The O-O pair (ON–ON) in 2H-AlN (charge -1, spin 1/2, about C1 symmetry, nucleus: N with 4 Al at 1.87 to 1.93 Å, 1.93 Å from the atom with the most spin) was studied in DD-PBE0 on HSE06 geometries (remark: this charge is never the stable one), where its ¹⁴N isotropic hyperfine coupling constant equals 27.2 MHz, its ¹⁴N anisotropic hyperfine constant b (A∥ = a + 2b) equals 1.85 MHz, its ¹⁴N quadrupole coupling constant e²qQ/h equals 0.20 MHz and its site spin magnetisation (Voronoi-cell integration) equals 0.049 electrons.